Simulation summary

formula  functional  Zn-F distance in the transition state (breaking bond) [Å]  magnitude of the transition state's imaginary frequency (rigid slab) [cm-1]  net Bader charge on the adsorbate in the transition state [e]  zero-point correction to the forward barrier [eV]
the reaction Zn(C2H5)F* → Zn(C2H5)* + F* on Ru(0001)  rev-vdW-DF2  2.48  115  -0.34  0.01